compound  symmetry  functional  formation energy [eV per atom]
Cu2PdZn3  No. 123  DFT (PBEsol)  -0.25